Computed values

copper antimonide (Cu₂Sb) (P6₃/mmc) by PBEsol -> D(E) averaged from about 0.2 eV below to about 0.2 eV above EF 0.342 states/eV per atom, free-carrier plasma energy averaged over all directions 7.584 eV, ħω_p,ab 7.545 eV, Drude plasma frequency for light polarized along c 7.662 eV, product of resistivity and electron mean free path, averaged over directions 8.915 10⁻¹⁶ Ω m², resistivity–mean free path product in the basal plane 8.969 10⁻¹⁶ Ω m²
CaZn7O8 (P3m1) by SevenNet-l3i5 (machine-learned potential) (remark: without LO-TO splitting) -> highest optical phonon frequency at Γ 517 cm^-1
GeSi3 (Fmm2) by PBEsol -> B0 80 GPa
lutetium yttrium aluminum oxide (Lu₂YAlO₆) (R-3) by PET-MAD-S 1.6+D3(BJ) (machine-learned potential) -> elastic constant C44 51.07 GPa, VRH Poisson's ratio 0.279, longitudinal sound speed in the polycrystalline material 5.675 km/s, shear sound speed (polycrystalline) 3.141 km/s, Debye temperature from elastic wave velocities 452.1 K
intermetallic Hf₅Ta₃V₄ (I4mm) by HSEsol -> V/N 17.9 Å³ per atom
Rb2HfBr6 (I4/m) by PBEsol -> B0 11 GPa
NaLi2TaSSe3 (Cm) by SG4 (remark: doubtful: it includes the strain energy of another functional's geometry) -> energy relative to the composition-weighted average of Li₃TaSSe₃ and Na₃TaSSe₃ in their R3m forms -4.236 meV per atom
HfGaAl (Pmma) by LDA -> D(E) averaged from about 0.2 eV below to about 0.2 eV above EF 0.449 states/eV per atom
CaPtPb2O6 (Cmmm), +1.5% uniaxial strain along [100] by LDA (remark: doubtful: the average over energy may be far from the value at the Fermi level itself, and can even change the other way) -> D(E) averaged from about 0.2 eV below to about 0.2 eV above EF 0.305 states/eV per atom
indium aluminum phosphide (InAl₄P₅) (R3m) by M05-2X -> computed bandgap 3.82 eV
Zn₄SSe₂Te (Cm) by GW (G₀W₀@HSE06) -> computed bandgap 2.53 eV
GaAl5N4P2 (P3m1), at 1.5 GPa by LAK -> computed bandgap 0.00 eV